Calculated properties

At the GAM level, a two-dimensional (2D) nanosheet of Ge3S2I2 (C2/m) (2L) (remark: doubtful) shows an orientationally averaged effective hole mass (harmonic average) of 0.195 m₀. At the r2SCAN meta-GGA level, SrMgC4 (C2/m) shows an orientationally averaged effective hole mass (harmonic average) of 1.963 m₀. At the r2SCAN meta-GGA level, SnGeBi4Te8 (P2/m) shows an orientationally averaged effective hole mass (harmonic average) of 0.354 m₀. At the r2SCAN meta-GGA level, Rb3Li3ZnCd2S6 (F222) shows an orientationally averaged effective hole mass (harmonic average) of 1.014 m₀ and an energy relative to the composition-weighted average of RbLiCdS2 and RbLiZnS2 in their I-4m2 forms of -2.235 meV per atom. According to BLYP, magnesium boron nitride (P4/mmm) (remark: doubtful) has an orientationally averaged effective hole mass (harmonic average) of 1.097 m₀. According to DFT-LDA, scandium(III) sulfide (P-3m1) has an orientationally averaged effective hole mass (harmonic average) of 0.837 m₀. According to HSE06 hybrid DFT, Cs3Bi3S3Te2Se (Cm) (remark: doubtful) has an orientationally averaged effective hole mass (harmonic average) of 0.994 m₀. At the MS-B86bl level, RbNaLiAsCl6 (R3) (remark: doubtful) shows an orientationally averaged effective hole mass (harmonic average) of 6.399 m₀.